DFT (r2SCAN) predicts that a free-standing wire, 0.56 nm across and running along [110], of platinum dialuminide (PtAl2) in Fm-3m (6-atom Al4Pt2 repeat unit) has a N_broken/N_bulk for bonds no longer than 3.07 Å in the ideal cut of 46 % and a proportion of under-coordinated atoms in the unrelaxed, as-cut geometry of 100 %.